Computed values

a-SiO<sub>2</sub> slab with 4.1 surface OH per nm², reaction CCTBA → Co2(CO)5(C6H10)* + CO (CCTBA = dicobalt hexacarbonyl tert-butylacetylene), 1.45 nm² cell, gas at 10 Pa by transition-state theory on optB88-vdW//r2SCAN+rVV10 (remark: not checked against measurements; one patch of a glass that a learned potential made; the slab has a lower form) => Arrhenius activation energy for product desorption into the gas phase at 250 °C 0.25 eV, log10 k<sub>des</sub> (k<sub>des</sub> in s⁻¹) for the gaseous product at 250 °C 11.6
a-Al<sub>2</sub>O<sub>3</sub> slab with 7.2 surface OH per nm², reaction Ru(tmm)(CO)3 → Ru(tmm)(CO)2* + CO (Ru(tmm)(CO)3 = tricarbonyl(trimethylenemethane)ruthenium) at a full inhibitor layer of bis(dimethylamino)dimethylsilane (bound by SiMe2(NMe2)2 + H* → SiC4H12N* + C2H7N; 1.8 per nm²), less one molecule per cell,, 1.11 nm² cell, gas at 10 Pa by transition-state theory on HSE06-D3(BJ)//r2SCAN+rVV10 (remark: not checked against measurements; one patch of a glass that a learned potential made; the slab has a lower form; with estimated vibrations) => Arrhenius activation energy for product desorption into the gas phase at 250 °C 0.29 eV, log10 k<sub>des</sub> (k<sub>des</sub> in s⁻¹) for the gaseous product at 250 °C 11.7
amorphous Si3N4 with 4.3 NH2 and 4.3 NH per nm², carrying the product of Ru(tmm)(CO)3 → Ru(tmm)(CO)2* + CO, reaction Ru(tmm)(CO)2* + H2 → Ru(tmm)(CO)2(H2) (which leaves the surface), 1.16 nm² cell, gas at 10 Pa by transition-state theory on r2SCAN+rVV10 (remark: not checked against measurements; its edge-sharing tetrahedra may be unusually reactive; one patch of a glass that a learned potential made; the slab has a lower form) => Arrhenius activation energy for product desorption into the gas phase at 250 °C 0.59 eV, log10 of the prefactor of desorption of the gaseous product in s⁻¹ at 250 °C 17.8, log10 k<sub>des</sub> (k<sub>des</sub> in s⁻¹) for the gaseous product at 250 °C 12.2
a-TiO<sub>2</sub> slab with 4.1 surface OH per nm², reaction C4H12NOSi* + H2O → C4H13NOSi + OH* at a full inhibitor layer of bis(dimethylamino)dimethylsilane (bound by SiMe2(NMe2)2 + H* → SiC4H12N* + C2H7N; 2.0 per nm²), 1.46 nm² cell, gas at 10 Pa by transition-state theory on optB88-vdW//r2SCAN+rVV10 (remark: r2SCAN+rVV10 missed its lab check on layers' densities and losses; one patch of a glass that a learned potential made) => Arrhenius activation energy for product desorption into the gas phase at 250 °C 1.54 eV, log10 k<sub>des</sub> (k<sub>des</sub> in s⁻¹) for the gaseous product at 250 °C 5.6
wurtzite CoO(0001) with 5.7 bridging OH per nm² (a model of cobalt's native oxide), reaction C5H7O2* + H2 → Hacac + H* at a full inhibitor layer of acetylacetone (enol) (bound by Hacac + OH* → C5H7O2* + H2O; 2.8 per nm²), 1.40 nm² cell, gas at 10 Pa by transition-state theory on optB88-vdW//r2SCAN+rVV10 (remark: r2SCAN+rVV10 missed its lab check on layers' densities and losses; this method nearly closes the oxide's gap) => Arrhenius activation energy for product desorption into the gas phase at 250 °C 0.73 eV, log10 k<sub>des</sub> (k<sub>des</sub> in s⁻¹) for the gaseous product at 250 °C 11.1
amorphous MoO3 with 4.1 OH per nm² (a model of molybdenum's native oxide), reaction O-H* + Hf(NMe2)4 → O-Hf(NMe2)3* + HNMe2 (Hf(NMe2)4 = tetrakis(dimethylamido)hafnium), 1.46 nm² cell, gas at 10 Pa by transition-state theory on r2SCAN+rVV10 (remark: not checked against measurements; a structure isn't fully relaxed; an upper limit; its electronic state is in doubt; one patch of a glass that a learned potential made; the path was followed in a higher electronic state) => Arrhenius activation energy for product desorption into the gas phase at 250 °C 1.31 eV, log10 of the prefactor of desorption of the gaseous product in s⁻¹ at 250 °C 18.8, log10 k<sub>des</sub> (k<sub>des</sub> in s⁻¹) for the gaseous product at 250 °C 6.2
amorphous HfO2 with 6.7 OH per nm², reaction [C4H10O3P]H* + Ru(EtCp)2 → [C4H10O3P]Ru(EtCp)* + EtCpH (Ru(EtCp)2 = bis(ethylcyclopentadienyl)ruthenium) at a full inhibitor layer of butylphosphonic acid (bound by BuPO3H2 + OH* → PC4H10O3* + H2O; 3.3 per nm²), 1.19 nm² cell, gas at 10 Pa by transition-state theory on rev-vdW-DF2//r2SCAN+rVV10 (remark: not checked against measurements; one patch of a glass that a learned potential made; with estimated vibrations) => Arrhenius activation energy for product desorption into the gas phase at 250 °C 0.67 eV, log10 k<sub>des</sub> (k<sub>des</sub> in s⁻¹) for the gaseous product at 250 °C 12.3
hydroxylated m-ZrO<sub>2</sub>(-111), bridging OH coverage 4.5 nm⁻², reaction C6H11O* + H2 → C6H12O + H* at a full inhibitor layer of 3-hexyne (bound by hexyne + H* → C6H11*; 3.0 per nm²), 1.33 nm² cell, gas at 10 Pa by transition-state theory on HSE06-D3(BJ)//r2SCAN+rVV10 (remark: r2SCAN+rVV10 missed its lab check on layers' densities and losses) => Arrhenius activation energy for product desorption into the gas phase at 250 °C 0.91 eV, log10 k<sub>des</sub> (k<sub>des</sub> in s⁻¹) for the gaseous product at 250 °C 10.5
a-Ta<sub>2</sub>O<sub>5</sub> slab with 4.7 surface OH per nm², reaction O-H* + Ru(acac)3 → O-Ru(acac)2* + Hacac (Ru(acac)3 = tris(acetylacetonato)ruthenium), 1.27 nm² cell, gas at 10 Pa by transition-state theory on rev-vdW-DF2//r2SCAN+rVV10 (remark: not checked against measurements; one patch of a glass that a learned potential made; the slab has a lower form) => Arrhenius activation energy for product desorption into the gas phase at 250 °C 1.44 eV, log10 k<sub>des</sub> (k<sub>des</sub> in s⁻¹) for the gaseous product at 250 °C 4.5
hydroxylated rutile SnO2(110), with 4.7 terminal OH and 4.7 bridging OH per nm², reaction OH* + BuSH → SBu* + H2O (BuSH = butanethiol), 1.29 nm² cell, gas at 10 Pa by transition-state theory on rev-vdW-DF2//r2SCAN+rVV10 (remark: not checked against measurements; sensitive to the slab's thickness) => Arrhenius activation energy for product desorption into the gas phase at 250 °C 0.42 eV, log10 k<sub>des</sub> (k<sub>des</sub> in s⁻¹) for the gaseous product at 250 °C 11.5
Ru(0001) (clean surface), reaction [C2H5O]* + Ru(dmbd)(CO)3 → [C2H5O]Ru(dmbd)(CO)2* + CO (Ru(dmbd)(CO)3 = tricarbonyl(2,3-dimethylbutadiene)ruthenium) at a full inhibitor layer of ethanol (bound by EtOH → C2H5O* + ½ H2; 5.7 per nm²), less one molecule per cell,, 1.57 nm² cell, gas at 10 Pa by transition-state theory on rev-vdW-DF2//r2SCAN+rVV10 (remark: not checked against measurements; with estimated vibrations) => Arrhenius activation energy for product desorption into the gas phase at 250 °C 1.12 eV, log10 k<sub>des</sub> (k<sub>des</sub> in s⁻¹) for the gaseous product at 250 °C 4.2
Cu(111) (clean surface), reaction [C6H6N]* + HfCp2Cl2 → Cl* + [C6H6N]Hf(C5H5)2Cl (HfCp2Cl2 = dichlorobis(cyclopentadienyl)hafnium) at a full inhibitor layer of aniline (bound by aniline → C6H6N* + ½ H2; 5.4 per nm²), less one molecule per cell,, 1.48 nm² cell, gas at 10 Pa by transition-state theory on r2SCAN+rVV10 (remark: not checked against measurements; a surface atom is drawn up, over an unknown barrier; with estimated vibrations) => Arrhenius activation energy for product desorption into the gas phase at 250 °C 1.13 eV, log10 of the prefactor of desorption of the gaseous product in s⁻¹ at 250 °C 18.7, log10 k<sub>des</sub> (k<sub>des</sub> in s⁻¹) for the gaseous product at 250 °C 7.8